{"formula": "the reaction CH3CH(CH3)OH* → CH3CH(CH2)OH* + H* on Rh(111) precovered with 9.9 F per nm²", "case": "1.01 nm² cell", "xc": "harmonic transition-state theory on RPBE//rev-vdW-DF2", "remark": "may be too fast, as any rise to the separated fragments isn't counted", "200 °C forward rate constant, log10(k/s⁻¹)": 2.9, "300 °C forward rate constant, log10(k/s⁻¹)": 4.6, "400 °C forward rate constant, log10(k/s⁻¹)": 5.8}
{"formula": "O diffusion along the Σ11 (113)[1-10] symmetric tilt grain boundary in bcc Mo", "xc": "RPBE", "remark": "the same calculation in r2SCAN missed its lab check; the path in the bulk is nearly flat, and its top is unsure", "activation energy in the easiest direction minus the bulk value [eV]": 0.47, "activation energy in the easiest direction minus the bulk value, plus the segregation energy [eV]": -1.79}
{"formula": "interstitially dissolved subsurface H in TiN(100)", "case": "H coverage 9.8 atoms/nm² (7 per cell), most weakly bound atom at its most stable site 2.15–4.3 Å below the surface, the rest staying adsorbed", "xc": "rev-vdW-DF2", "height h of H above the top atoms of the bare surface [Å]": -3.17, "shortest d(H–Ti) [Å]": 1.77, "shortest d(H–N) [Å]": 1.93, "nearest-neighbor H–H distance between this atom and the rest of the layer [Å]": 4.62, "Bader net atomic charge Q(H) [e]": -0.31}
{"formula": "gas-phase reaction Hf(MeCp)2(CH3)2 + SiH(NH2)3 → HfH(MeCp)2(CH3) + Si(CH3)(NH2)3", "case": "second reactant: a molecular model of a hydride on nitride; surface modeled: silicon nitride", "xc": "transition-state theory with Eckart tunneling on PBE0-D3(BJ)//ωB97X-D3(BJ)", "remark": "not checked against measurements", "log10 of the bimolecular rate constant in cm³/(molecule·s) at 100 °C (high-pressure limit)": -26.9, "log10 of the bimolecular rate constant in cm³/(molecule·s) at 200 °C (high-pressure limit)": -24.9, "log10 of the bimolecular rate constant in cm³/(molecule·s) at 300 °C (high-pressure limit)": -23.7, "log10 of the bimolecular rate constant in cm³/(molecule·s) at 400 °C (high-pressure limit)": -22.8}